First-principles data

adsorbed acac layer on Al/Co-terminated CoAl(110), 0.91 nm² cell, acac: acetylacetonate / rev-vdW-DF2 (remark: the surface itself rearranges) / work function at a coverage of 3.3 per nm²: 3.04 eV / mean Bader charge per adsorbate at 3.3 per nm²: -1.69 e